Co at the (20-21)[1-210] symmetric tilt grain boundary in hcp Ru, substituted for Ru, areal solute concentration 1.39 atoms/nm² by PBEsol + Landauer transport (remark: the same calculation in r2SCAN missed its lab check on pure metals' clean boundaries; what a magnetic solute adds depends strongly on the functional; the functionals differ on the solute's moment; may not be converged; its magnetic state is unsure) -> change in specific resistance relative to the clean grain boundary 0.016 fΩ m², AR 0.488 fΩ m², mean probability of electron backscattering at the interface 42.2 %, Landauer conductance per unit area 0.8640 ×10¹⁵ S/m²
t-Hf<sub>0.5</sub>Zr<sub>0.5</sub>O<sub>2</sub>:Mg (P42/nmc) with 9.38% Mg on the cation sublattice and 4.69% charge-compensating V_O on the O sublattice, unstressed, disorder represented by a single Zr<sub>15</sub>Hf<sub>14</sub>Mg<sub>3</sub>O<sub>61</sub> quasirandom cell by r²SCAN+rVV10 (remark: this method missed its lab check) -> orientationally averaged static dielectric constant, clamped cell 32.0, ε<sub>min</sub>^S (static, smallest principal value) 20.2, intermediate principal component of the static permittivity tensor (clamped) 36.2, largest principal low-frequency dielectric constant, clamped (fixed strain) 39.5
Co on pristine free-standing 1L h-BN (single atom) by r²SCAN+rVV10 (remark: not checked against measurements; assumes that the spin changes freely) -> cross-layer diffusion barrier starting at the landing site 5.49 eV
the gas-phase reaction Cr(CO)5(NH3) → Cr(CO)5 + NH3 by a collision-limit estimate on ωB97M(2)//PBE0-D3(BJ) (remark: not checked against measurements) -> log10 of an upper bound on the high-pressure rate constant in s⁻¹ at 200 °C 3.1, log10 of an upper bound on the high-pressure rate constant in s⁻¹ at 300 °C 5.6, log10 of an upper bound on the high-pressure rate constant in s⁻¹ at 400 °C 7.4
gas-phase reaction SiCl3N(C(CH3)(NCH3))(CH3) → CH3NC(CH3)NCH2 + SiHCl3 by ωB97M(2)//PBE0-D3(BJ) (remark: not checked against measurements) -> enthalpy of reaction at 298 K 211.9 kJ mol⁻¹
wurtzite GaN in P63mc, P on N's site next to P on N's site, in its lowest form at each charge by hybrid DFT (HSE06) (remark: not checked against measurements) -> relaxation volume in charge state 0 28.7 Å^3, slope of the defect formation energy versus biaxial strain in the (001) plane (tensile positive) for charge state 0 -510 meV/%, lowest slope of formation energy vs. tensile strain among defect orientations, uniaxial stress along [100], charge 0 -177 meV/%, rate of change of the formation energy with uniaxial-stress tensile strain along [100], q = 0, highest value over orientations -165 meV/%
gas-phase silylation Ir(acac)(CO)2 + SiH4 → Ir(SiH3)(CO)2 + Hacac, Hacac: acetylacetone (enol), acac: acetylacetonate by ωB97X-D3(BJ) -> S(TS) − ΣS(isolated starting reactants) at 298 K and 1 bar for step 1 of 2 on the singlet path -132.8 J/(mol K), ΔZPVE (TS minus isolated reactants, singlet PES, step 1 of 2) 3.1 kJ mol⁻¹
gas-phase ion-pair formation e⁻ + SiH3(NMe2) → SiH2(NMe2)⁺ + H⁻ + e⁻ by B2GP-PLYP-D3(BJ)//ωB97X-D3(BJ) (remark: not checked against measurements) -> 0 K thermochemical threshold energy 9.36 eV
gaseous iPrCpH, name: 1-isopropylcyclopentadiene by ωB97M-V//ωB97X-D3(BJ) -> vertical ionisation energy (VIE) 7.99 eV, adiabatic ionisation potential (AIP) 7.76 eV
gaseous GeCp2⁺, doublet, in loosely held pieces, cation of: bis(cyclopentadienyl)germanium by ωB97X-D3(BJ) -> zero-point energy correction 4.516 eV
Al(CH<sub>3</sub>CH(CH<sub>2</sub>)CH<sub>3</sub>)F<sub>2</sub>* → AlF<sub>2</sub>* + CH<sub>3</sub>CH(CH<sub>2</sub>)CH<sub>3</sub>* on CoAl(110) (mixed Al/Co termination) by r²SCAN+rVV10//rev-vdW-DF2 (remark: the same calculation in rev-vdW-DF2 missed its lab check; an earlier saddle may be higher; no saddle was found on the path; the slab's lower magnetic state isn't used; the top lies below the separated reactants or products) -> proposed-path barrier height above the adsorbed initial state -0.10 eV, maximum energy along the proposed reaction path, relative to the gas-phase reactant -2.16 eV
amorphous InGaZnO4 (cooled at 3 K/ps), O atom (bonded to 1 In, 1 Ga and 2 Zn; to 1 Ga and 2 Zn without the defect; 3.91 Å from the defect) at interstitial H (charge -1; as H on metal; nearest metals Zn at 1.7 Å, Ga at 1.8 Å, Ga at 3.0 Å, Zn at 3.3 Å and Ga at 3.3 Å) by HSE06 on r²SCAN geometries (remark: such values missed their lab check; a learned potential made the glass; usually not the lowest form at this charge; includes a lasting rearrangement of the glass) -> C_Q(¹⁷O) 3.02 MHz
bare α-Al2O3(0001), surface Al atom (bonded to 3 O, and to O of the adsorbate; 0.2 Å above the adsorbate-free surface's top heavy atom) beside reacted SiMe3(OH) (split into C2H7OSi (on Al and O) and CH3 (on Al)), coverage 0.73 per nm² by r²SCAN ΔSCF on r²SCAN+rVV10 geometries (remark: its lab check passed, but had no case like this; other products may be lower) -> Al 2p3/2 chemical shift referenced to the substrate's own Al 2p3/2 line -0.04 eV, Al 2p3/2 core-level shift excluding final-state screening, relative to the same line of the substrate -0.45 eV, final-state contribution to the Al 2p3/2 core-level shift relative to the substrate peak 0.41 eV
c-Si, Ag<sub>Si</sub>, total spin moment of 2 μB in the +1 charge state and 1 μB in the 0 charge state by DD-r²SCAN (remark: the spin is unsure; such barriers missed their lab check, and real ones can be far lower) -> E<sub>b</sub> (Marcus), electron capture, q = +1 2.22 eV, Marcus barrier for valence-band hole capture by the 0 charge state 0.11 eV
NH<sub>2</sub>/NH-terminated β-Si<sub>3</sub>N<sub>4</sub>(0001) with 6.0 NH<sub>2</sub> nm⁻² and 6.0 NH nm⁻², Cl atom (bonded to In; one of 3 alike) of intact adsorbed InCl3, surface coverage 0.67 nm⁻² by r²SCAN on r²SCAN+rVV10 geometries -> Q<sub>Bader</sub> of Cl (ground state) -0.63 e, atoms-in-molecules (AIM) charge on Cl with the core vacancy present and its charge counted 0.09 e, adsorbate Bader electron gain in the core-hole state (overstates charge transfer) 0.13, difference between the highest and lowest initial-state Cl 2p3/2 shifts of like atoms 0.17 eV
Ir in Fm-3m, freestanding 0.67 nm (111) film, 3-monolayer film, J ∥ [10-1], 300 K by RPBE on rescaled r²SCAN geometries (remark: not checked against measurements) -> ballistic conductance per unit width G/W 18.0 G₀/nm, ballistic conductance per unit area 2.07 ×10¹⁵ S/m², (G<sub>bal</sub>/A)/(G<sub>bal</sub>/A)_bulk 1.04, electrical conductivity normalized to the bulk value for the same constant relaxation time 0.805
cyclo[CH(SiI3)CHCHCHCH] adsorbed on Si-terminated Mo3Si(110) by detailed balance with unit sticking on r²SCAN+rVV10//rev-vdW-DF2 (remark: the same calculation in rev-vdW-DF2 missed its lab check on binding energies) -> log10 of the rate constant for desorption in s⁻¹ at 200 °C -5.4, log10 of the rate constant for desorption in s⁻¹ at 300 °C -1.3, log10 of the rate constant for desorption in s⁻¹ at 400 °C 1.5
amorphous SiO<sub>2</sub> surface with a free OH density of 1.4 nm⁻², one impact of a neutral 25 eV Ar atom, incident along the normal, aimed at a point 0.1 Å from the middle of the widest gap between the top atoms, on a line that passes 0.78 Å from O 3.4 Å below the top and 1.48 Å from Si 3.7 Å below the top, slab at 0 K by r²SCAN molecular dynamics (remark: one trajectory, not a mean; a learned potential made the glass) -> maximum Ar penetration depth (measured from the highest target atom, negative above it) 3.56 angstrom, smallest projectile–H internuclear distance during the collision 2.17 angstrom, smallest projectile–O internuclear distance during the collision 1.76 angstrom, smallest projectile–Si internuclear distance during the collision 1.90 angstrom
amorphous CaMgSi2O6, reaction Mg-O + H2O → Mg-OH + H-O of one molecule with one Mg-O bond, at one 2.02 Å bond picked for a low transition state and for a low product, with the attacked Mg bonded to 5 O, and the leaving O to 1 Si, 1 Mg and 1 Ca at angles of 88° and 118° to the bond by r²SCAN on r²SCAN+rVV10 geometries (remark: barely checked against measurements; a learned potential made the glass; other bonds change too; probably about 0.2 eV too low, to judge by coupled cluster on molecules; the search is unsure in glasses with a metal; includes the molecule's move from another atom, where it may react more easily; the attacked bond doesn't fully break) -> reaction barrier measured from the molecule's most stable state beside the bond 0.32 eV
reaction AlH3* + CuCl* → AlH3Cl* + Cu* on Cu(111) by harmonic transition-state theory on r²SCAN+rVV10//rev-vdW-DF2 (remark: the same calculation in rev-vdW-DF2 missed its lab check on barriers; a lower path, on which other bonds change too, may exist; further bonds break past the saddle) -> log10 of the forward rate constant in site⁻¹ s⁻¹ at 200 °C and unit coverages 9.7, log10 of the forward rate constant in site⁻¹ s⁻¹ at 300 °C and unit coverages 10.2, log10 of the forward rate constant in site⁻¹ s⁻¹ at 400 °C and unit coverages 10.5, log10 k<sub>b</sub> (s⁻¹ per site, unit coverages) at 300 °C 7.7
acetone adsorbed on W(110), with half a layer of O in threefold hollows (2×1), molecularly adsorbed at 0.88 per nm² by rev-vdW-DF2 (remark: not checked against measurements) -> adsorption energy (negative if bound) -1.10 eV
clean Mo(110), tetrakis(dimethylamido)molybdenum adsorbed on a full inhibitor layer of acetic acid (bound by AcOH → C2H3O* + O* + ½ H2; 3.9 per nm²), less one molecule per cell,, slab cell with a surface area of 1.54 nm² by optB88-vdW//r²SCAN+rVV10 (remark: not checked against measurements; its electronic state is in doubt; the adsorbed precursor is ionized, so this holds only at about one per cell) -> energy change on adsorption of the intact molecule (negative if bound) -1.76 eV
aqueous-phase scission of the silicon–germanium bond in SiH(GeH<sub>3</sub>)(OH)-GeH<sub>3</sub> (a molecular model for SiGe) by HF, microsolvated by 3 extra waters, 1 mol/L etchant, associative route by LC-ωPBE-D3(BJ)/SMD//B3LYP-D4 (remark: this method missed its lab check; ωB97M-V's barriers for Ge and SiGe are far above those from measured etch rates) -> Δ‡G at 25 °C (greatest increase from the reactants or any preceding local minimum) 85.9 kJ mol⁻¹, log10 of the pseudo-first-order Eyring rate constant per bond in s⁻¹ at 25 °C and 1 mol/L etchant -2.3
loss of O⁻ from RuOBr on gas-phase electron attachment to leave neutral RuBr by CCSD(T)//ωB97X-D3(BJ) (remark: not checked against measurements; some of this molecule's thresholds have a large triples correction; a ground state's spin is unsure) -> 0 K thermochemical threshold energy 3.36 eV